DFT results

With DFT (PBEsol), we obtain for the tetragonal SrCo₂Ga₂ (100) surface (P4/nmm, No. 129) (8.3 Å thick) an E_surf of 1.2 J/m².